First-principles data

crystal; symmetry; case; functional; remark; result
In2F3; C2/m; (010) surface, 8.6 Å film; GGA-PBEsol; -; E_surf 0.26 J m⁻²
TaNi5; F-43m; Fe substituting for Ni (16-fold site), 1 in 20; HSE; doubtful: it includes the strain energy of another functional's geometry; energy of substitution -1.13 eV
SnSb3; Pmm2; arsenic-on-antimony substitution (As(Sb)) (next to 2 Sb and 4 Sn), 1-in-24 replacement; r²SCAN; doubtful: the cells may differ in a second way, such as a distortion that only some of them made, so their differences needn't come from the stated change; energy of substitution -0.04 eV
stannite Cu2ZnGeTe4; -; chromium-on-zinc substitution (Cr(Zn)), 1-in-4 replacement; r²SCAN; -; energy of substitution 0.77 eV
Cd4Zn2S3Se3; Cm; -; HSE; -; "calculated widest band gap in the vicinity of the Fermi level 1.964 eV; calculated gap between the highest occupied and lowest unoccupied levels 1.964 eV"
IrGe; Pnma; (100) surface plane, thickness t = 5.6 Å; LDA; -; work function Φ 5.21 eV
SrMg5Zn2; Immm; neutral vacant magnesium site (Va(Mg)) (10-fold site), supercell size: 24 atoms; AM05; -; density of states within about 0.4 eV of the Fermi energy 0.504 states/eV per atom
double perovskite Ba2YSbO6; -; molybdenum-on-antimony substitution (Mo(Sb)), 1-in-4 replacement; r²SCAN; doubtful: the run may have ended in a false, metastable or unconverged electronic or spin state; energy of substitution -0.97 eV
PtTe5; Cmmm; (100) surface plane, thickness t = 8.2 Å; r2SCAN+SOC; doubtful; density of states within about 0.2 eV of the Fermi energy 0.610 states/eV per atom
Na2AgSbBr6; R3; sulfur-on-bromine substitution (S(Br)) (site 1 of 2), 1-in-24 replacement; HSE; doubtful: it includes the strain energy of another functional's geometry; energy of substitution 2.14 eV
Pt6Ni5P; Immm; -; TM; -; "density of states within about 0.4 eV of the Fermi energy 1.113 states/eV per atom; spin polarisation of the electronic states near the Fermi level -50.20 %; maximum spin magnetic moment on a single atom 0.786 μB"
Rh3CuAl4; Pmmm; neutral Al-on-Rh antisite (site 1 of 2), 32-atom cell, from the pure elements; HSE; doubtful: it includes the strain energy of another functional's geometry; formation enthalpy 3.01 eV
plutonium trihydride (PuH3); P6_3/mmc; -; r²SCAN; not the ground state; "density of states within about 0.4 eV of the Fermi energy 0.329 states/eV per atom; spin polarisation of the electronic states near the Fermi level 95.92 %; maximum spin magnetic moment on a single atom 4.918 μB"
Li2MgSnSe2S2; Pc; -; LDA; doubtful: it includes the strain energy of another functional's geometry; Li2MgSnS4–Li2MgSnSe4 mixing energy (Pc endmembers as reference) -1.393 meV atom⁻¹
BaSrSi4; P2/m; -; LDA; -; "density of states within about 0.4 eV of the Fermi energy 0.277 states/eV per atom; BaSi2–SrSi2 mixing energy (P-3m1 endmembers as reference) 4.155 meV atom⁻¹"
K2CuBr3; Pnma; neutral vacant potassium site (Va(K)) (7-fold site), supercell size: 48 atoms; r2SCAN+D3(BJ); -; "calculated widest band gap in the vicinity of the Fermi level 2.533 eV; calculated gap between the highest occupied and lowest unoccupied levels 0.000 eV"